Computed values

r2SCAN+rVV10 run on CrIrSe (Cmcm, #63) finished: formation energy = -0.3 eV/atom
GAM run on AuCdGaTe3 (Cm, #8) finished: formation energy = -0.3 eV/atom
DFT (PBEsol) run on Ti2V2CN3 (Pm, #6) finished: formation energy = -1.4 eV/atom
r2SCAN+rVV10 run on Ca4TaNbN6 (C2) finished: formation energy = -1.5 eV/atom
vdW-DF3-opt1 run on Hf2CAl (R3m, #160) finished: formation energy = -0.7 eV/atom
r2SCAN+D3(BJ)-ATM run on BaSiF6 (R-3) finished: formation energy = -3.8 eV/atom; vs measured: BaSiF6 (R-3m): formation enthalpy -2894 kJ/mol (298 K)
AM05 run on Y2RuZn2 (I4/mmm, #139) (remark: doubtful: it includes the strain energy of another functional's geometry) finished: formation energy = -0.2 eV/atom
MS0 run on LaOH (R-3m, #166) finished: formation energy = -2.4 eV/atom
PET-OMat-S (machine-learned potential) run on Cu5NiCo2 (I4/mmm, #139) finished: formation energy = 0.2 eV/atom
vdW-DF-cx run on Y3AgZn3Si2 (P-62m) (remark: doubtful: it includes the strain energy of another functional's geometry) finished: formation energy = -0.6 eV/atom
DFT (r2SCAN) run on Y2CuGa (Fm-3m, #225) finished: formation energy = -0.5 eV/atom
BEEF-vdW run on NaKZnS2 (P3m1) finished: formation energy = -0.7 eV/atom
DFT (r2SCAN) run on Y2SH4 (R-3m, #166) finished: formation energy = -1.2 eV/atom
DFT (LDA) run on KBrCl2 (R-3m) finished: formation energy = -1.3 eV/atom
r2SCAN+SOC run on CuGaGe (P4/nmm, #129) finished: formation energy = 0.0 eV/atom
AM05 run on CaLaCoCu (Amm2, #38) finished: formation energy = 0.0 eV/atom
DFT (LDA) run on Hf3TaC4 (Pmmm, #47) (remark: doubtful: it includes the strain energy of another functional's geometry) finished: formation energy = -1.0 eV/atom
DFT (PBEsol) run on Cs2KZrOBr5 (I4mm) finished: formation energy = -2.0 eV/atom
PET-MAD-S 1.6 (machine-learned potential) run on NbAu (Cmme) finished: formation energy = -0.1 eV/atom
r2SCAN-L run on VPdGa2 (P4/mmm, #123) finished: formation energy = -0.3 eV/atom
vdW-DF-cx run on CuNi2Co3 (P4/mmm, #123) (remark: doubtful: it includes the strain energy of another functional's geometry) finished: formation energy = 0.1 eV/atom
PET-MAD-S 1.6 (machine-learned potential) run on Y4InAl2N7 (R3m, #160) finished: formation energy = -1.4 eV/atom
DFT (r2SCAN) run on CdZn2S3 (Cmc2_1, #36) finished: formation energy = -0.9 eV/atom
DFT (r2SCAN) run on CaNiC2 (Amm2) finished: formation energy = -0.3 eV/atom
PET-OMAD-S (machine-learned potential) run on Mg4ZnSn (P4/mmm, #123) finished: formation energy = 0.0 eV/atom
DFT (r2SCAN) run on Zr4AuSnC2 (P-6m2) finished: formation energy = -0.9 eV/atom
DFT (PBEsol) run on TiAgSn (P6_3/mmc, #194) finished: formation energy = -0.2 eV/atom
r2SCAN+SOC run on Ag2CaSiTe4 (I-42m, #121) (remark: doubtful: it includes the strain energy of another functional's geometry) finished: formation energy = -0.5 eV/atom
DFT (r2SCAN) run on ordered Ba0.25Sr0.75Te (Pm-3m, #221) finished: formation energy = -2.0 eV/atom
DFT (PBEsol) run on ordered In0.4Al0.6P0.8Sb0.2 (R3m, #160) finished: formation energy = -0.3 eV/atom
DFT (PBEsol) run on CuInTe2 (Pmn21) finished: formation energy = -0.2 eV/atom; vs measured: CuInTe2 (I-42d): formation enthalpy -107.1 kJ/mol
PET-MAD-S 1.6 (machine-learned potential) run on TaCu (Pmmn, #59) (remark: doubtful: it relaxed to a cell whose proportions differ from the given one's by over 8%) finished: formation energy = 0.1 eV/atom